First-principles data

Task: estimate the r2SCAN+rVV10 result for one Na atom on free-standing monolayer h-BN with a six-atom hole (one ring) (at its adsorption site).
Answer: Na Bader charge 0.87 e, Hirshfeld atomic spin moment, Na 0.10 μB, total magnetic moment 1 μB, closest Na–B distance 2.61 angstrom and closest Na–N distance 2.65 angstrom